First-principles data

r2SCAN molecular dynamics predicts that the recoil ejection of Si2HCl3 from the surface of clean Si(100)-p(2×2) (buckled dimers) + 6.8 HCl/nm² (recoil group: whole Si₂HCl₃, direction: outward normal, Si-Si bonds to surface: 2, depth of group's Si below highest atom: 3.16 Å, cell: 1.18 nm², temperature: 0 K) (remark: not checked against measurements) has an estimated outward kinetic energy of the ejected Si₂HCl₃ after a recoil of 23.22 eV of 15.46 eV and an estimated outward kinetic energy of the ejected Si₂HCl₃ after a recoil of 24.52 eV of 17.10 eV.